Computed values

Q: What does PBE+D3(BJ) give for tetragonal SnO (+0.8% biaxial strain in the (001) plane)?
A: The lattice constant a is 3.868 Å, the lattice constant c is 4.721 Å, the density is 6.333 g/cm³, the mean distance to the nearest neighbour is 2.251 Å, the shortest distance from O to its first shell of neighbours is 2.251 Å and the longest distance from O to its first shell of neighbours is 2.251 Å.
When unstrained SnO (tP4, P4/nmm) is measured, the density is 6.45 g/cm³. When unstrained SnO (tetragonal PbO (B10) type, P4/nmm) is measured, a = 3.804, c = 4.826 Å.